With MS-B86bl, we obtain for As3 Se2 (space group C2/m) a calculated bandgap energy of 0.0 eV. When As3 Se2 (amorphous) is measured, the optical gap is 1.85 eV (film, unimplanted, optical absorption).

With LDA, we obtain for a neutral Li vacancy (site 2 of 3) in Li3MoO3F3 (space group R3) (40-atom cell) a cell spin magnetic moment of 1 Bohr magnetons and a max. atomic spin moment ms of 0.170 Bohr magnetons.